Simulation summary

PBEsol predicts that orthorhombic GaIn2S (space group No. 63) has a calculated electronic band gap of 0.00 eV.
HSE06 predicts that Sr4NbSb3O14 (space group Cm) (+2% biaxial strain in the (001) plane) has a calculated electronic band gap of 2.02 eV.
PBEsol gives monoclinic AlZnCuSe3 (space group No. 8) a calculated electronic band gap of 0.56 eV.
HSE06 predicts that hexagonal V3ZrHf2N6 (space group No. 189) has a calculated electronic band gap of 0.00 eV.
OFR2 gives VSn2PtS8 (space group P2/m) (-1.2% uniaxial strain along [100]) a calculated electronic band gap of 0.00 eV.
HSE06 predicts that Ca2Pd3Ga (space group R-3m) has a calculated electronic band gap of 0.00 eV.
LDA predicts that ZrVCu2Ga4 (space group P4mm) has a calculated electronic band gap of 0.00 eV.
r2SCAN gives tetragonal GdKTe4 (space group No. 125) a calculated electronic band gap of 0.34 eV.
PBEsol gives trigonal Pt2CuNiRh (space group No. 156) (pressurized to 3 GPa) a calculated electronic band gap of 0.00 eV.
HSE06 predicts that monoclinic K2Se5 (space group No. 12) (pressurized to 4 GPa) has a calculated electronic band gap of 1.29 eV.
HSE06 predicts that Ta2P3 (space group C2/m) has a calculated electronic band gap of 0.00 eV.
PBEsol gives tetragonal Zn3Li4 (space group No. 139) (in the Ag4Zn3 lattice) a calculated electronic band gap of 0.00 eV.
WC gives orthorhombic Zn2Rh3Y3Mg (space group No. 38) a calculated electronic band gap of 0.00 eV.
HSE06+D3 gives tetragonal HgF (space group No. 139) (pressurized to 1 GPa) (remark: doubtful: two programs disagree under rev-vdW-DF2) a calculated electronic band gap of 2.27 eV.
PBEsol gives Hf2Ti2Al3 (space group P6/mmm) (-1.5% uniaxial strain along [1-100]) a calculated electronic band gap of 0.00 eV.
PBE0 gives ScInGaCoO6 (space group R3) a calculated electronic band gap of 5.32 eV.
HSE06 predicts that rhombohedral VAg3S3Te (space group No. 160) has a calculated electronic band gap of 1.59 eV.
HSEsol gives Ru2FeNiAl4 (space group P4mm) a calculated electronic band gap of 0.00 eV.
PBEsol+SOC gives cubic Mn (space group No. 229) (pressurized to 10 GPa) a calculated electronic band gap of 0.00 eV. Experiment gives Mn (phase not stated) at ambient pressure a band gap of 0 eV (a metal, no gap).
HSE06 gives MgLa2ZrO6 (space group R-3) (+1% biaxial strain in the (0001) plane) a calculated electronic band gap of 5.97 eV.
GW (G0W0 from r2SCAN) predicts that 10H-ZnS (space group No. 186) (remark: doubtful: the k-mesh, or the interpolation on it, may be too coarse) has a calculated electronic band gap of 3.54 eV. As measured, ZnS (phase not stated) has a band gap of 3.68 eV (300 K, direct).
HSE12 predicts that orthorhombic CdP2 (space group No. 33) (biaxially strained by +2% in the (100) plane, cell otherwise fixed) has a calculated electronic band gap of 2.37 eV. In experiments on unstrained CdP2 (phase not stated), the band gap is 2.02 eV.
optB88-vdW gives orthorhombic Hg3ZnTe4 (space group No. 38) (in the CdHg3Te4 lattice) a calculated electronic band gap of 0.00 eV.
r2SCAN gives tetragonal SnTi8 (space group No. 139) a calculated electronic band gap of 0.00 eV.
HSE06 predicts that monoclinic Mg2Be4SeTe5 (space group No. 8) (pressurized to 3 GPa) has a calculated electronic band gap of 2.81 eV.
WC predicts that ScF3 (space group Pm-3m) (-1% uniaxial strain along [110]) has a calculated electronic band gap of 6.23 eV.
PBEsol gives cubic Ni2ScSb (space group No. 225) a calculated electronic band gap of 0.00 eV.
HSE06 predicts that tetragonal AgAu2Sc3 (space group No. 123) has a calculated electronic band gap of 0.00 eV.
HSE06+D3 predicts that monoclinic C7H4Br2O (space group No. 11) (ε_biax = -1.5% in the (010) plane) has a calculated electronic band gap of 2.79 eV.
r2SCAN+rVV10 gives rhombohedral B3N2As (space group No. 155) a calculated electronic band gap of 1.35 eV.
HSE06 gives rhombohedral Al2Hg3Se6 (space group No. 146) a calculated electronic band gap of 1.48 eV.
HSE03 predicts that cubic CoAu7 (space group No. 225) (in the Ir7Co lattice) has a calculated electronic band gap of 0.00 eV.